Formula & Space group & Case & Theory & Computed band gap [eV] \\
\hline
GaCsCl3(010) surface & P-1 & 13.3 Å slab & GGA-PBEsol & 3.79 \\
La2NSeF & C2/m & - & GGA-PBEsol & 2.00 \\